Computed values

r²SCAN run on low-density a-InGaZnO4 (ρ = 5.53 g/cm³), O atom (bonded to 1 In and 3 Zn; 2.79 Å from the defect) at an O vacancy holding one H (charge +1; as H on metal; the missing O was bonded to 3 Ga and 1 Zn; nearest metals Ga at 2.1 Å, Zn at 2.2 Å, Ga at 2.4 Å, Ga at 2.5 Å and Ga at 3.1 Å) (remark: such values missed their lab check; a learned potential made the glass; the structure isn't a minimum in HSE06) finished: ¹⁷O quadrupolar coupling constant C_Q = -2.09 MHz, ηQ = 0.32
LAK on r²SCAN geometries run on amorphous In-Ga-Zn oxide (In:Ga:Zn = 3:1:2), O atom (bonded to 3 In and 1 Zn at 2.13 to 2.22 Å), defect-free, quenched sample 7 (remark: such values missed their lab check; a learned potential made the glass) finished: ¹⁷O quadrupolar coupling constant C_Q = 3.89 MHz
r²SCAN with semicore states run on amorphous indium gallium oxide with an atomic In:Ga ratio of 1:1, O atom (bonded to 1 In and 2 Ga at 1.85 to 2.15 Å), quenched structure 3, no defects (remark: such values missed their lab check; a learned potential made the glass) finished: ¹⁷O quadrupolar coupling constant C_Q = 4.08 MHz
r²SCAN run on In-Ga-Zn oxide (amorphous, 2:1:1 metal atomic ratio), O atom (bonded to 2 In and 1 Zn; 3.96 Å from the defect) at interstitial H (charge +1; as a hydroxyl; nearest metals Zn at 2.4 Å, Ga at 2.5 Å, In at 2.7 Å, Zn at 2.8 Å and Ga at 3.1 Å) (remark: such values missed their lab check; a learned potential made the glass; the sign means little, as η is near 1) finished: ¹⁷O quadrupolar coupling constant C_Q = -2.74 MHz, ηQ = 0.93
HSE06 on r²SCAN geometries run on amorphous indium gallium oxide with an atomic In:Ga ratio of 3:1, O atom (bonded to 2 In and 1 Ga at 1.84 to 2.11 Å), quenched structure 4, no defects (remark: such values missed their lab check; a learned potential made the glass) finished: ¹⁷O quadrupolar coupling constant C_Q = 4.98 MHz
HSE06 on r²SCAN geometries run on amorphous In-Ga oxide (In:Ga = 2:1), O atom (bonded to 1 In and 2 Ga at 1.84 to 2.07 Å), defect-free, quenched sample 1 (remark: such values missed their lab check; a learned potential made the glass) finished: ¹⁷O quadrupolar coupling constant C_Q = 5.51 MHz
LAK on r²SCAN geometries run on In-Ga-Zn oxide (amorphous, 1:3:2 metal atomic ratio), O atom (bonded to 2 Ga and 2 Zn at 1.90 to 2.06 Å), quenched structure 1, no defects (remark: such values missed their lab check; a learned potential made the glass) finished: ¹⁷O quadrupolar coupling constant C_Q = 3.27 MHz